Computed values

crystal  symmetry  case  functional  computed minimum direct band gap [eV]
β-acetonitrile (methyl cyanide)  Cmc21, no. 36  1 GPa  evGW0@r²SCAN  11.10